low quartz (silica), complex formed by a boron substitutional on silicon and a germanium substitutional on silicon (BSi–GeSi), net magnetization 1 μB (q = -2), 0 μB (q = -3), metastable geometry for q = -2 | DD-r²SCAN (remark: it has rearranged away from the named sites; one charge is never the lowest (negative U); the pair isn't bound at some charges; an unsure charge correction) | mass-weighted structural difference ΔQ = (Σ mi ΔR_i²)^½ between charge states -2 and -3 2.72 amu^½ Å | max. atomic displacement, -2/-3 0.27 Å